Formula, Symmetry, Theory, Static dielectric constant, expt.
MgAl2O4 spinel, Fd-3m, r2SCAN0, 7.6, "static permittivity 8.4 (spinel, single crystal, 100 Hz to 100 kHz)"